First-principles data

At the HSE06 with spin-orbit coupling level, BeGa2SnAs4 (I-42m) shows an n-side electron DOS mass of 0.72 m₀ and a calculated minimum direct gap minus fundamental gap of 0.03 eV.